orthorhombic strontium oxide (SrO3) (space group Aea2, no. 41), (010) face, 12.9-Å-thick slab
functional: optB88-vdW
remark: doubtful: it includes the strain energy of another functional's geometry
surface energy: 0.72 J/m²

cubic AuAg3In8 intermetallic (space group Pm-3m, no. 221), (111) face, 7.6-Å-thick slab
functional: optB88-vdW
work function: 4.23 eV

tetragonal MoOCl4 (space group I4, no. 79), F on the O site, 1 of 4 replaced
functional: r²SCAN+rVV10
net spin moment of the cell: 1 μB
largest spin moment on one atom: 0.348 μB

rock-salt HgPo
functional: DFT (r2SCAN)
density of states within about 0.4 eV of the Fermi level: 0.552 states/eV per atom

monoclinic Nb3AsS6 (space group P2_1/m, no. 11)
functional: DFT-PBEsol
density of states within about 0.4 eV of the Fermi level: 0.458 states/eV per atom

orthorhombic IrCu2Al4 intermetallic (space group Cmmm, no. 65), neutral Cu-site vacancy, 28 atoms per supercell
functional: DFT-PBEsol
density of states within about 0.4 eV of the Fermi level: 0.258 states/eV per atom

tetragonal Mo5Pt4 intermetallic (space group I4/mmm, no. 139)
functional: PET-OMAD-S (machine-learned potential)
remark: without LO-TO splitting
top optical phonon: 229 cm⁻¹

CaHfIr (space group P4/nmm), Nb substituting for Hf, 1 in 8
functional: DFT (r2SCAN)
substitution energy: 0.71 eV

C40 TaGe2, (0001) face, 9.0-Å-thick slab
functional: DFT-PBEsol
surface energy: 2.06 J/m²

chalcopyrite AgInS2 (space group I-42d, no. 122), Sc on the Ag site, 1 of 8 replaced
functional: DFT-PBEsol
remark: doubtful
substitution energy: -1.51 eV

tetragonal RhPt3 intermetallic (space group I4/mmm, no. 139), (100) face, 7.8-Å-thick slab
functional: WC
work function: 5.55 eV

monoclinic S (space group C2/c, no. 15)
functional: HSE06+D3(BJ)
calculated band gap: 2.23 eV
lab value: S (Fddd): band gap = 2.65 eV (direct)

monoclinic ordered Sn0.25Ge0.75Te (space group Pm, no. 6), neutral Ge-on-Te antisite defect (site 3 of 4), 32-site supercell, all Δμ = 0 relative to the elemental phases
functional: rVV10
defect formation energy: 1.70 eV

rhombohedral Be6NiZn intermetallic (space group R-3m, no. 166), (11-20) face, 5.5-Å-thick slab
functional: DFT (r2SCAN)
mean distance to the nearest neighbour: 2.208 Å
distance between the film's outermost nuclei: 4.406 Å
shortest distance between two atoms: 2.153 Å

alpha-HgS
functional: r²SCAN+D3(BJ)
lattice constant c: 9.562 Å
lab value: a = 4.15, c = 9.51 Å (cinnabar)

Zr4AlC3 (space group P63/mmc), neutral C-on-Al antisite, 48-atom cell, from the pure elements
functional: DFT (r2SCAN)
defect formation energy: 2.49 eV

hexagonal YPd3Al2 intermetallic (space group P6_3/mmc, no. 194), neutral Pd-site vacancy (4-fold site), 36-site supercell, all Δμ = 0 relative to the elemental phases
functional: DFT-PBEsol
defect formation energy: 2.20 eV

2H-TaSe2 (space group P63/mmc), Pt substituting for Ta, 1 in 8
functional: r²SCAN+D3(BJ)
remark: doubtful: the cells may differ in a second way, such as a distortion that only some of them made, so their differences needn't come from the stated change
substitution energy: 1.92 eV

tetragonal gadolinium niobium oxide (GdNbO4) (space group I4_1/amd, no. 141)
functional: DFT-PBEsol
net moment: 1.17 μB per atom

spinel GeCu2O4, Mn on the Cu site, 1 of 8 replaced
functional: PBEsol+DMFT
remark: not the ground state
largest lasting moment of a d shell in the paramagnet: 4.690 μB
largest instantaneous moment of a d shell: 4.720 μB

monoclinic Y6GeTe3Se2 (space group C2/m, no. 12), (010) face, 12.4-Å-thick slab
functional: WC
density of states within about 0.2 eV of the Fermi level: 0.561 states/eV per atom

rhombohedral BaSrPdGa intermetallic (space group R3m, no. 160), (11-20) face, 4.4-Å-thick slab
functional: N12-SX
calculated band gap: 0.00 eV

tetragonal HfGeO4 (space group P4/nbm, no. 125)
functional: LAK
remark: doubtful: it includes the strain energy of another functional's geometry
energy of formation: -2.89 eV per atom

Mg2Cu3Ge (space group R-3m), As substituting for Ge, 1 in 4
functional: DFT (r2SCAN)
substitution energy: 0.06 eV